When Na4ZnCdS4 in I222 is calculated with B3LYP (remark: doubtful: it includes the strain energy of another functional's geometry), the ΔE_mix vs. Ibam Na2ZnS2 and Ibam Na2CdS2 is 2.445 meV/atom.